formula & space group & case & theory & remark & result \\
\hline
non-crystalline Ga₂O₃ & - & O atom (bonded to 4 Ga at 1.93 to 2.10 Å), sample 3, generated by quenching, no defect introduced & r2SCAN with semicore states & such values missed their lab check; a learned potential made the glass & ¹⁷O quadrupolar coupling constant C_Q 3.40 MHz \\
Si₃N₄/Al₀.₂₅Ga₀.₇₅N structure with polar interfaces & - & Si atom (bonded to 1 H at 1.47 Å and 3 N at 1.69 to 1.74 Å; 5.1 Å into the amorphous Si3N4 from the interface at the N face (000-1) of Al0.25Ga0.75N) in a stack & HSE06 ΔSCF & atoms' shifts narrowly missed their lab check; one small model of the interface; the frozen core made Si's shifts 12% too large in test molecules & EB − ⟨EB⟩ for Si 2p (average taken inside the amorphous Si₃N₄) -0.69 eV \\
NCCN adsorbed on Rh(111) & - & - & optB88-vdW//rev-vdW-DF2 & the same calculation in rev-vdW-DF2 missed its lab check & ΔEf (vs. NH₃(g), CH₄(g), H₂(g)) 4.94 eV \\
free-standing 2H-WSe₂ monolayer with an Fe interstitial inside the layer & - & - & DFT-HSE06 & the same atoms are lower as another defect; the spin is unsure; such sites, shapes and spins missed their lab check & net magnetic moment from spin at q = 0 2 μ_B \\
BN & F-43m & Ni on B's site, in its lowest form at each charge & DFT-r2SCAN & not checked against measurements & P_min (q = +1, EF at VBM), lowest principal value of the elastic dipole tensor Pij (P > 0 for expansion) 14.4 eV; middle eigenvalue of the elastic dipole tensor, charge state +1, EF at the valence band maximum (positive for lattice expansion) 22.5 eV; highest elastic dipole principal value for the defect with charge +1, Fermi level at the top of the valence band (expansion positive) 22.5 eV \\
isolated Cl⁰–Nb⁰ atom pair & - & zero of energy at infinitely separated atoms, lowest electronic state obtained & scalar-relativistic ωB97M-V & not checked against measurements & interatomic potential at 0.25 Å 7614.2 eV; interatomic potential at 0.3 Å 5000.3 eV; interatomic potential at 0.35 Å 3485.0 eV; interatomic potential at 0.4 Å 2474.9 eV; interatomic potential at 0.45 Å 1759.4 eV; interatomic potential at 0.5 Å 1284.7 eV \\
C_Si in δ-Ni₂Si(100) (Ni termination, depth 0.6 Å) & - & shortest axis b, longest axis c & BEEF-vdW on rescaled rev-vdW-DF2 geometries & the same calculation in rev-vdW-DF2 missed its lab check on pure metals; the clean slab may be magnetic & ΔE for host + CH₄(g) → host with C in place of one Si + 2 H₂(g) + Si(s) 3.77 eV \\
the reaction Rh(CH2CHCH2)3(g) + AlI3(g) + 3/2 H2(g) → RhAl(s) + 3 CH3CHCH2(g) + 3/2 I2(g) & - & - & r2SCAN+rVV10//rev-vdW-DF2 & this method missed its lab check, putting depositions too far uphill & ΔE_elec of reaction -1.31 eV; reaction free energy at 200 °C with each gas at 1 bar -2.14 eV; reaction free energy at 300 °C with each gas at 1 bar -2.36 eV; reaction free energy at 400 °C with each gas at 1 bar -2.56 eV \\
bond scission of adsorbed Al(CH₃)F that gives Al(CH₃)* and F* on molybdenum (111) & - & - & harmonic transition-state theory on r2SCAN+rVV10//rev-vdW-DF2 & the same calculation in rev-vdW-DF2 missed its lab check on barriers & log₁₀ of the forward rate constant kf (s⁻¹) at 200 °C 6.2; log₁₀ of the forward rate constant kf (s⁻¹) at 300 °C 7.4; log₁₀ of the forward rate constant kf (s⁻¹) at 400 °C 8.3; log₁₀(k_−1/s⁻¹), reverse step, per site with θ = 1 for each reacting adsorbate, T = 300 °C 10.8 \\
gas-phase ion-pair formation e⁻ + WO2(OH)(OtBu) → WO2(OtBu)⁺ + OH⁻ + e⁻ & - & - & ωB97M-V//ωB97X-D3(BJ) & not checked against measurements & Eth (thermochemical, 0 K) 11.92 eV \\
dissociative electron attachment to gas-phase Se(OH) giving OH⁻ and Se & - & - & B2GP-PLYP-D3(BJ)//ωB97X-D3(BJ) & not checked against measurements & Eth (thermochemical, 0 K) 1.02 eV \\
the gas-phase dissociative ionization e⁻ + MoCl2Br → MoClBr⁺ + Cl + 2 e⁻ & - & - & PBE0-D3(BJ)//ωB97X-D3(BJ) & not checked against measurements & Eth (thermochemical, 0 K) 12.46 eV \\
AlN(0001) with three NH₂ and one NH₃ per four surface Al atoms & - & reaction Ru(acac)2(CO)2 → Ru(acac)2(CO)* + CO (Ru(acac)2(CO)2 = bis(acetylacetonato)dicarbonylruthenium), simulation cell cross-section 1.00 nm² & optB88-vdW//r2SCAN+rVV10 & not checked against measurements; the polar slab has an unscreened field & ΔE_rxn (separated reactants → adsorbed products) -0.18 eV; reaction energy from the separated reactants to the separated products 0.11 eV; E_des of the gaseous product 0.29 eV \\
AlBr2Cl adsorbed on Al-terminated Al3Ti(110) & - & - & rev-vdW-DF2 & - & change in zero-point energy upon adsorption 0 eV; q_ads (Bader) -1.21 e; change in work function due to adsorption of one adsorbate per 1.4 nm² 0.55 eV; highest harmonic wavenumber of the adsorbate 349 cm^-1 \\
clean p(2×2)-reconstructed Ge(100) surface with asymmetric (buckled) dimers after uptake of 3.1 HF/nm² & - & 1.28 nm^2 surface supercell & r2SCAN+rVV10 & - & mean Bader charge before modification of surface Ge bonded to 1 F of the added atoms 0.10 e; post-modification mean Bader charge of surface Ge bound to 1 added F 0.68 e; ⟨d(Ge–Ge)⟩ of the intact back bonds before modification for surface Ge bonded to 1 of the added F atoms 2.529 Å; mean Ge–Ge back-bond length after modification, intact back bonds of surface Ge bonded to 1 added F 2.467 Å \\
non-crystalline In–Ga–Zn oxide with [In]:[Ga]:[Zn] = 4:2:3 & - & In atom (bonded to 6 O; 3.00 Å from the defect) at interstitial H (charge -1; as a hydroxyl; nearest metals In at 2.3 Å, Zn at 2.5 Å, In at 2.6 Å, Zn at 2.8 Å and In at 2.9 Å) & DFT-r2SCAN & such values missed their lab check, which had only other elements; a learned potential made the glass; metals trap two of the electrons, and in HSE06 such forms are almost never as stable as charge +1; includes a lasting rearrangement of the glass; the sign means little, as η is near 1 & ¹¹⁵In NMR quadrupolar coupling parameter C_Q 166 MHz; electric-field-gradient (EFG) asymmetry η 0.96 \\
initially clean InP(110) after adsorption of 1.4 H atoms per nm² & - & 1.47 nm^2 surface supercell & r2SCAN+rVV10 & from a provisional projection & mean H-P ICOHP for added H bonded to 1 P -6.31 eV; ⟨ICOBI⟩(H–P), added H, CN_P = 1 0.96 \\
glassy phosphosilicate network of composition Si₃₂P₄O₇₄ with 0.125 P atoms per Si & - & one He atom, bottleneck of one cell, ring = 5 Si + 1 P + 6 O, d(bottleneck center–nearest atom) = 2.12 Å in the unperturbed host, guest–host d_min = 2.33 Å for He···O & r2SCAN+rVV10 & not checked against measurements; the glass is a bond-switching model & activation energy of permeability (peak of the lowest-barrier path across the glass, gas-phase reference) 0.29 eV; energy barrier for diffusion along the easiest path through the glass (highest point minus lowest-energy site) 0.34 eV; zero-point vibrational energy correction to the permeation barrier height 0.05 eV \\
Ru(0001) slab with H adatoms in threefold fcc sites at full monolayer coverage & - & N atom (bonded to 3 C; one of 2 alike) of intact adsorbed 1,3-dimethylimidazol-2-ylidene, at a coverage of 0.99/nm² & r2SCAN ΔSCF on r2SCAN+rVV10 geometries & its lab check passed, but had no case like this; at best metastable, as a reacted form is lower; the hole is probably overscreened in this small cell & Fermi-referenced N 1s XPS binding energy calibrated to a single measured peak 400.73 eV \\
OH-covered Cu₂O(100) (5.6 bridging OH per nm²), a model for native Cu oxide & - & reaction O-H* + WCl5 → O-WCl4* + HCl, 1.43 nm² supercell, gas pressure 10 Pa & transition-state theory on r2SCAN+rVV10 & this method missed its lab check on sticking probabilities; a lower, reacted state exists; an electron probably moves on adsorption; includes a rearrangement of the surface; with estimated vibrations & Arrhenius activation energy of the reaction from the adsorbed state at 250 °C 0.56 eV; log10 A (s⁻¹), reaction from the adsorbed state, 250 °C 13.4; log10 of the forward rate constant from the adsorbed state (s⁻¹) at 250 °C 8.0 \\
free-standing (011) slab of polar orthorhombic (Pca21) ZrO₂ with 8 cation layers & - & [001] polar axis, adsorbate-free, equilibrium in-plane lattice, areas and face polarity taken before relaxation & one-shot HSE06 on r2SCAN+rVV10 orbitals and geometries & not checked against measurements; the film left that phase as it relaxed, and what it became depends on the search & slab energy in excess of the bulk crystal divided by the total area of both surfaces 0.861 J/m²; energy above the bulk monoclinic (P21/c) polymorph 316.4 meV per cation \\
polar orthorhombic (Pca21) ZrO2 with Y on 6.25% of the cation sites, Ce on 3.12% of the cation sites and compensating vacancies on 1.56% of the O sites & - & stress-free, one quasi-random Zr29Y2CeO63 cell & DFT-r2SCAN & - & mean strain-clamped static permittivity, electronic plus ionic 26.8; static relative permittivity εr along the long axis a at constant strain 22.3; clamped static relative permittivity along b 28.0; static relative permittivity εr along the polar c-axis at constant strain 30.0 \\
GaAs(001)-β2(2×4), clean & - & reaction Zn(CH3)2(g) → ZnCH3* + CH3* (dissociative adsorption) at the two atoms of one dimer (bare As and bare As), dimer in the top layer, surface cell of 2.55 nm² & ωB97M-V//r2SCAN+rVV10 & not checked against measurements & ΔE_ads before reaction (negative if bound) -0.48 eV; E_rxn (product vs. separated reactants) -0.79 eV \\
Mo(HF)NF4 adsorbed on Mo/N-terminated β-Mo2N(001) & - & - & rev-vdW-DF2 & this method missed its lab check; some starts fell apart, so it may be short-lived & energy of formation from Mo(s), HF(g), NH₃(g) and H₂(g) -4.30 eV \\